Q: What does SevenNet-l3i5 (machine-learned potential) give for Mg₂Zn₂SnPbO₈ in C2/m?
A: The modulus of rigidity (Hill average) is 58.10 GPa, the Hill-averaged Young's modulus is 150.9 GPa, the Poisson's ratio ν_H in the Hill approximation is 0.298, the aggregate compressional wave velocity V_P is 5.757 km s⁻¹, the transverse sound velocity v_t of the polycrystalline aggregate is 3.086 km s⁻¹ and the Θ_D (elastic) is 444.3 K.

Task: estimate the PET-MAD-S 1.6 (machine-learned potential) result for LaGeAl3 in I4mm.
Answer: c44 22.48 GPa, Poisson's ratio ν_H in the Hill approximation 0.359, aggregate compressional wave velocity V_P 4.887 km s⁻¹, transverse sound velocity v_t of the polycrystalline aggregate 2.289 km s⁻¹ and Θ_D (elastic) 280.2 K

Task: estimate the DFT-r2SCAN result for TiNiCuAl in F-43m.
Answer: mean atomic volume 12.9 A^3/atom

Task: estimate the PET-OMat-S (machine-learned potential) result for HfZrNi4Cu6 in Immm.
Answer: E_f -0.18 eV/atom

Q: What does DFT-PBEsol give for Rb₄ClBr₃ in Pm3̄m (-1.2% uniaxial strain parallel to [110])?
A: The energy relative to the unstrained structure is 0.243 meV/atom and the uniaxial tensile stress (negative in compression) is -0.166 GPa.

Task: estimate the DFT-r2SCAN result for ZrGeSiN₄ in Imma.
Answer: calculated minimum direct energy gap 0.935 eV

Q: What does rVV10 give for Hf₃SSe₅ in P3m1?
A: The incompressibility is 37 GPa.

Q: What does DFT-PBEsol give for BeZn3S4 in P-4m2?
A: The calculated electronic band gap is 2.60 eV.

Task: estimate the DFT-r2SCAN result for K₃ScCl₆ in R3̄ (+0.8% uniaxial strain parallel to [0001]).
Answer: mean atomic volume 30.5 A^3/atom

Q: What does HISS+SOC give for Pd₂Se₂IBr₃ in Pm?
A: The calculated electronic band gap is 0.24 eV.

Task: estimate the DFT-r2SCAN result for LuScAs₂O₈ in I4̄m2.
Answer: wavenumber of the lowest-lying optical phonon at the Brillouin zone centre (negative if imaginary) 91.71 cm-1

Task: estimate the r2SCANh+SOC result for LaTaO₄ in I4₁/a.
Answer: calculated electronic band gap 6.14 eV